Computed values

Calculations on a W atom (bonded to O and 4 Cl, and to O of the surface) of intact adsorbed WOCl4 on clean (0001) face of Al₂O₃ in the alpha phase (coverage 0.73 per nm²) with PBEsol ΔSCF on r²SCAN+rVV10 geometries (remark: its lab check passed, but had no case like this; partly dissociated, with a bond stretched by over 18%; its calibration, in a metal, may not carry over; at best metastable, as a reacted form is lower; a bond of the surface opens; less sure, as electrons probably drifted into a level that the hole pulls down; functionals disagree widely; less sure for a transition metal in a compound) yield a BE(W 4f7/2) relative to E_vac of the surface prior to adsorption (single-line experimental calibration) of 40.75 eV.
With r2SCAN meta-GGA, we obtain for AlN (P63mc) with C on 6.25% of the Al sites (3.0×10²¹ cm⁻³) (periodic array of neutral dopants, at the undoped r2SCAN lattice, site symmetry m, no spin-orbit coupling) (remark: not checked against measurements) a C contribution to the conduction band minimum of 5.8 % and a CBM spin splitting (minority − majority) of 0.118 eV.
Calculations on F substituting for O paired with La substituting for Hf in baddeleyite-type HfO₂ (charge +1, spin 1/2, on the O site with 3 Hf at a mean 2.08 Å, about C1 symmetry, nucleus: La with 6 O at 2.28 to 2.43 Å and 1 F at 2.32 Å, part of the defect, 2.35 Å from the atom with the most spin) with DD-PBE0 on HSE06 geometries yield a net unpaired spin inside the atomic Voronoi polyhedron of 0.025 electrons.
Calculations on Bi substituting for Al in GaAl₃P₄ (P4̄3m) (an ordered alloy) with DD-RSH-CAM yield a ZPL position for hole capture by a center of charge 0 of 1.44 eV, a relaxation energy E_rel (hole capture, initial charge 0) of 0.16 eV, a mean phonon energy Eph for capture of a hole by the 0 charge state of 41 meV, a lower limit of the Huang-Rhys parameter for hole capture at q = 0 of 3.9, a classical barrier ΔEb for non-radiative hole capture in the 0 charge state of 2.52 eV and a vertical emission energy for radiative hole capture by the 0 state of 1.28 eV.
With r2SCAN meta-GGA, we obtain for an O atom (bonded to 2 In, 1 Ga and 1 Zn; to 2 In and 1 Ga without the defect; 3.69 Å from the defect) at an O vacancy holding one H (charge +1; as H on metal; the missing O was bonded to 2 Ga and 1 Zn; nearest metals Ga at 1.7 Å, Zn at 2.2 Å, Ga at 2.9 Å, Ga at 3.0 Å and Zn at 3.3 Å) in non-crystalline In–Ga–Zn oxide with [In]:[Ga]:[Zn] = 1:2:1 (remark: such values missed their lab check; a learned potential made the glass; includes a lasting rearrangement of the glass) a C_Q (e²qQ/h) of ¹⁷O of 2.66 MHz and a quadrupolar asymmetry parameter ηQ of 0.76.
With PBE0-D3(BJ)//ωB97X-D3(BJ), we obtain for the gas-phase reaction BHCl₂ + H₂ → BH₂Cl + HCl a molar reaction enthalpy ΔrH at T = 298 K of 79.3 kJ/mol.
With r²SCAN+rVV10, we obtain for InCl3 adsorbed on bare monoclinic ZrO2(-111) (coverage 0.75 per nm², intact) a net Bader charge of the adsorbate of -0.11 e and a VL shift upon adsorption of 0.66 eV.
Calculations on gaseous RhI4 (name: rhodium tetraiodide) with G0W0@ωB97X-D3(BJ)//ωB97X-D3(BJ) (remark: not checked against measurements) yield a binding energy of occupied level 7 counted down from the HOMO, degenerate levels counted once of 9.4 eV, a binding energy of occupied level 8 counted down from the HOMO, degenerate levels counted once of 9.4 eV, a binding energy of occupied level 9 counted down from the HOMO, degenerate levels counted once of 9.5 eV, a binding energy of occupied level 10 counted down from the HOMO, degenerate levels counted once of 10.3 eV, a binding energy of occupied level 11 counted down from the HOMO, degenerate levels counted once of 10.5 eV and a binding energy of occupied level 12 counted down from the HOMO, degenerate levels counted once of 10.6 eV.
Calculations on a Ga atom (bonded to 4 O; to 5 O without the defect; 2.50 Å from the defect) at an O vacancy (charge +2; the missing O was bonded to 1 In and 2 Ga; nearest metals In at 1.9 Å, Ga at 2.5 Å, Ga at 2.6 Å, Ga at 3.0 Å and Ga at 3.3 Å) in non-crystalline In–Ga–Zn oxide with [In]:[Ga]:[Zn] = 2:3:1 with HSE06 on r²SCAN geometries (remark: such values missed their lab check; a learned potential made the glass) yield a gallium-71 quadrupolar coupling C_Q of 18.3 MHz.
Calculations on a hydroxyl's O at interstitial H (charge +1) in non-crystalline In–Ga–Zn oxide with [In]:[Ga]:[Zn] = 1:1:2 with r²SCAN ΔSCF (remark: a learned potential made the glass; without the cell's charged background, about 0.2 eV higher per unit of positive charge; some sites include a lasting rearrangement of the glass) yield an avg. ΔBE(O 1s) (3 sites bonded to 1 In + 1 Ga + 1 Zn, vs. mean O BE of the defect-free film) of 1.89 eV, a mean O 1s binding-energy shift of the 9 sites coordinated by 1 In and 2 Zn, referenced to the mean for O in the defect-free film of 1.51 eV and a mean O 1s core-level binding-energy shift over the 3 sites bonded to 3 Zn (relative to the O mean in the defect-free film) of 1.46 eV.
With optB86b-vdW on r²SCAN geometries, we obtain for In migration by the vacancy mechanism in IrO2 (P42/mnm) (on Ir's site, paired with a vacancy of Ir) (remark: the same calculation in r2SCAN missed its lab check) an activation energy for diffusion with a frozen-in vacancy concentration of 4.45 eV.
With DLPNO-CCSD(T)/CBS//B3LYP-D4 plus ωB97M-V/SMD solvation, we obtain for rupture of the silicon–carbon bond of the low-k organosilicate model compound Si(OH)₃-CH₃ by HF in an aqueous medium (2 further explicit waters, etchant at 1 mol/L, an alternative to the lowest path found, associative path) (remark: this method missed its lab check) a free energy of activation ΔG_act (25 °C, max. rise from reactants or any prior minimum) of 186.1 kJ/mol.